Calculated properties

r2SCAN predicts that chalcopyrite CaGeN2 has a calculated smallest direct gap of 3.35 eV.
HSE06 predicts that double perovskite WMgLaNaO6 in C2/m has a calculated smallest direct gap of 4.75 eV, a theoretical density of 6.45 g/cm3 and a formation energy with respect to competing phases of -7 meV per atom.
r2SCAN+rVV10 gives AlCdAgTe3 in Cc a calculated smallest direct gap of 1.26 eV.
HSEsol gives Cs5AsS4Cl2 in Amm2 a calculated smallest direct gap of 3.43 eV, a calculated band gap including spin-orbit coupling of 3.40 eV, a theoretical density of 3.35 g/cm3 and a formation energy with respect to competing phases of 53 meV per atom.
HSE06 gives scandium tungstate in Pbcn a calculated smallest direct gap of 5.87 eV.
HSE06 gives ordered Ba0.75Sr0.25O in Pm-3m a calculated smallest direct gap of 3.45 eV, a calculated band gap including spin-orbit coupling of 3.34 eV, a theoretical density of 5.78 g/cm3 and a formation energy with respect to competing phases of 34 meV per atom.
HSE06 predicts that AuBi5Ag18Se18 in P1 has a calculated smallest direct gap of 0.71 eV.
HSE06 predicts that Sr4LaO(BO3)3 in Cm has a calculated smallest direct gap of 5.72 eV and a calculated band gap including spin-orbit coupling of 5.72 eV.